Calculated properties

* rhombohedral Nb2W5 (R-3m), +2% (11-20) biaxial strain: r2SCAN c lattice constant 19.86 angstrom, calculated density 15.60 g cm⁻³, average nearest-neighbour interatomic distance 2.744 angstrom, shortest Nb–neighbor distance in the first coordination shell 2.759 angstrom, distance from Nb to its farthest first-shell neighbor 2.889 angstrom, ε_zz (z normal to the (11-20) plane) -1.807 %
* rhombohedral MnCr2GeS6 (R3), ordered R3 structure with 25% unlike-atom pairs: r²SCAN-L average DOS within approximately ±0.4 eV of the Fermi level 0.344 states/eV per atom, spin polarization near the Fermi level 36.30 %, largest on-site spin moment 4.000 Bohr magnetons
* orthorhombic Cs2ZnSi (Cmcm): optB88-vdW computed lowest direct bandgap 0.622 eV
* rhombohedral GeBiSe3 (R-3): HSE06+D3 (remark: doubtful: two programs disagree under rev-vdW-DF2) c lattice constant 20.94 angstrom
* montroydite (HgO), uniaxial strain ε = -2.4% along [010]: MS1 strong-absorption onset (α = 10 μm⁻¹) 2.770 eV, spectral reflectance at 589 nm 22.45 %, refractive index at 589 nm 2.769, extinction coefficient κ (λ = 589 nm) 0.279, refractive index at 193 nm 1.905, extinction coefficient κ (λ = 193 nm) 1.100 [expt.: unstrained HgO (yellow, Pnma): refractive index = 2.37]
* tetragonal Sc3Ni2Zn (P4/mmm): PET-OMat-S (machine-learned potential) enthalpy of formation -0.46 eV/atom
* coesite (SiO2), -0.8% (010) biaxial strain: PBEsol (remark: doubtful) hole conductivity effective mass (directional harmonic mean) 3.483 mₑ
* Zr3Ga4 (Immm): LAK average DOS within approximately ±0.2 eV of the Fermi level 0.403 states/eV per atom